Simulation summary

We ran r²SCAN+rVV10 on single Na atom on free-standing ML 1T-TiS₂ with a top-bottom S vacancy pair at the shortest possible separation (remark: not checked against measurements; the empty opening is metastable; assumes that the spin changes freely) and found that its energy barrier for passing through the monolayer from the landing site is 2.08 eV.
We ran RPBE//rev-vdW-DF2 on Zn(C₂H₅)F(ads) → Zn(C₂H₅)(ads) + F(ads) on the Ir(111) surface (remark: this method puts whole depositions too far uphill) and found that its energy change of the surface reaction, each species adsorbed on its own is 0.05 eV.
We ran scalar-relativistic r²SCAN on the phosphorus–selenium neutral-atom pair in isolation (lowest-energy electronic solution found, head-on encounter, energy as ECM) (remark: not checked against measurements) and found that its minimum approach distance at an energy of 1 eV is 1.610 Å, its minimum approach distance at an energy of 3 eV is 1.555 Å, its minimum approach distance at an energy of 10 eV is 1.430 Å, its minimum approach distance at an energy of 30 eV is 1.245 Å, its minimum approach distance at an energy of 100 eV is 0.973 Å and its minimum approach distance at an energy of 300 eV is 0.722 Å.
When the gas-phase reaction Mg(NMe2)2 + H2O → Mg(NMe2)(OH) + HNMe2 is calculated with CCSD(T)//PBE0-D3(BJ) (remark: not checked against measurements), the reaction enthalpy at 298 K is -67.4 kJ/mol.
We ran r²SCAN+rVV10 on the band of the rock of CH2 bonded to C and N (mixed with the rock of CH3 bonded to C; 2 modes per cell) at the reacting site after the step Hf(NEtMe)4 → Hf(NEtMe)3* + NEtMe* on bare α-quartz SiO2(0001), closed by siloxane bridges (1.4 nm² cell) (remark: not checked against measurements; the product may have lower forms) and found that its infrared intensity per cell for polarization perpendicular to the surface is 1.4 km/mol.
We ran HSE on interstitial H near the interface of amorphous HfO2 on amorphous InGa3Zn2O8 (3.3 Å into the amorphous InGa3Zn2O8 from interface 2, bonded to 1 O at charge +1, bonded to 1 O at charge -1, Fermi level at the VBM of amorphous InGa3Zn2O8, against H2 molecules) (remark: one site in one model; includes a wider rearrangement of the stack; not converged with the cell's size; its depth differs with its charge; not checked against measurements) and found that its formation energy (q = +1) is -3.49 eV.
We ran RPBE on rescaled r²SCAN geometries on a freestanding 1.95 nm (001) film of WSi₂ (space group I4/mmm, tetragonal) (slab of 15 atomic layers cleaved to leave Si 1.29 Å above the underlying W plane on each face) and found that its Fermi-level DOS per atom is 0.214 states/(eV atom).
When gaseous AsO2H (name: hydridodioxoarsenic) is calculated with ωB97M-V without VV10//ωB97X-D3(BJ) (remark: not checked against measurements), the mean static electronic polarizability volume α′ is 5.20 Å3.